{"formula": "Rb2K2Zn2SiGe", "sg": "Amm2", "xc": "vdW-DF2", "Voigt–Reuss–Hill shear modulus [GPa]": 6.50, "E_Hill [GPa]": 16.94, "largest normal-mode wavenumber at the simulation cell's Brillouin-zone center [cm⁻¹]": 281.6, "polycrystalline Poisson's ratio ν (Hill average)": 0.302, "polycrystalline longitudinal sound velocity [km/s]": 2.853, "transverse sound velocity vt of the polycrystalline aggregate [km/s]": 1.518}
{"formula": "HfTa3Si2", "sg": "Fmm2", "xc": "PET-OMAD-S (machine-learned potential)", "Voigt–Reuss–Hill shear modulus [GPa]": 92.21, "E_Hill [GPa]": 235.6, "polycrystalline Poisson's ratio ν (Hill average)": 0.277, "polycrystalline longitudinal sound velocity [km/s]": 4.765, "transverse sound velocity vt of the polycrystalline aggregate [km/s]": 2.645, "elastic Debye temperature θD [K]": 345.8}
{"formula": "AsSeCl", "sg": "P3m1", "xc": "PBEsol+D3", "Voigt–Reuss–Hill shear modulus [GPa]": 23.73, "E_Hill [GPa]": 59.78, "elastic modulus C11 [GPa]": 101.2, "elastic modulus C12 [GPa]": 29.42, "elastic modulus C13 [GPa]": 22.68, "elastic modulus C33 [GPa]": 47.69}
{"formula": "Ga2Te5", "sg": "C2/m", "xc": "PET-OMAD-S+D3(BJ) (machine-learned potential)", "Voigt–Reuss–Hill shear modulus [GPa]": 20.93, "E_Hill [GPa]": 52.19, "polycrystalline Poisson's ratio ν (Hill average)": 0.247}
{"formula": "WMo2AlN4", "sg": "P3m1", "xc": "MACE-MPA-0 (machine-learned potential)", "Voigt–Reuss–Hill shear modulus [GPa]": 53.46, "E_Hill [GPa]": 148.2, "elastic modulus C11 [GPa]": 303.6, "elastic modulus C12 [GPa]": 188.1, "elastic modulus C13 [GPa]": 149.9, "elastic modulus C33 [GPa]": 363.4}
{"formula": "VW8", "sg": "I4/mmm", "xc": "PET-OMat-S (machine-learned potential)", "Voigt–Reuss–Hill shear modulus [GPa]": 127.9, "E_Hill [GPa]": 333.4, "elastic modulus C11 [GPa]": 470.6, "elastic modulus C12 [GPa]": 188.6, "elastic modulus C13 [GPa]": 188.2, "elastic modulus C33 [GPa]": 472.9}
{"formula": "Pd6AgGa2", "sg": "Fmmm", "xc": "MACE-MPA-0 (machine-learned potential)", "Voigt–Reuss–Hill shear modulus [GPa]": 38.82, "E_Hill [GPa]": 106.4, "largest normal-mode wavenumber at the simulation cell's Brillouin-zone center [cm⁻¹]": 190.5, "polycrystalline Poisson's ratio ν (Hill average)": 0.370, "polycrystalline longitudinal sound velocity [km/s]": 4.221, "transverse sound velocity vt of the polycrystalline aggregate [km/s]": 1.915}
{"formula": "CaAg2Zn2", "sg": "I4/mmm", "xc": "PET-MAD-S 1.6 (machine-learned potential)", "Voigt–Reuss–Hill shear modulus [GPa]": 13.01, "E_Hill [GPa]": 36.30, "elastic modulus C11 [GPa]": 59.25, "elastic modulus C12 [GPa]": 53.25, "elastic modulus C13 [GPa]": 56.06, "elastic modulus C33 [GPa]": 81.16}
{"formula": "Co3Si2Ge2", "sg": "Cm", "xc": "SevenNet-0 (machine-learned potential)", "Voigt–Reuss–Hill shear modulus [GPa]": 39.03, "E_Hill [GPa]": 107.0, "largest normal-mode wavenumber at the simulation cell's Brillouin-zone center [cm⁻¹]": 350.9, "polycrystalline Poisson's ratio ν (Hill average)": 0.370, "polycrystalline longitudinal sound velocity [km/s]": 5.312, "transverse sound velocity vt of the polycrystalline aggregate [km/s]": 2.409}
{"formula": "V4Rh4Co", "sg": "I4/mmm", "xc": "MACE-MPA-0 (machine-learned potential)", "Voigt–Reuss–Hill shear modulus [GPa]": 66.45, "E_Hill [GPa]": 179.2, "elastic modulus C11 [GPa]": 247.9, "elastic modulus C12 [GPa]": 177.1, "elastic modulus C13 [GPa]": 167.7, "elastic modulus C33 [GPa]": 250.7}
{"formula": "Cs5AuAsP", "sg": "R3m", "xc": "HSE06 hybrid DFT", "Voigt–Reuss–Hill shear modulus [GPa]": 6.04, "E_Hill [GPa]": 16.16, "enthalpy of mixing ΔH_mix from the R-3m end members Cs5AuAs2 and Cs5AuP2 [meV atom⁻¹]": -0.460, "polycrystalline Poisson's ratio ν (Hill average)": 0.337, "polycrystalline longitudinal sound velocity [km/s]": 2.206, "transverse sound velocity vt of the polycrystalline aggregate [km/s]": 1.093}
{"formula": "Ca3Cu4Ga4", "sg": "I-43m", "xc": "MACE-MPA-0 (machine-learned potential)", "Voigt–Reuss–Hill shear modulus [GPa]": 24.77, "E_Hill [GPa]": 65.37, "elastic modulus C11 [GPa]": 95.22, "elastic modulus C12 [GPa]": 43.08, "elastic modulus C44 [GPa]": 23.93, "polycrystalline Poisson's ratio ν (Hill average)": 0.320}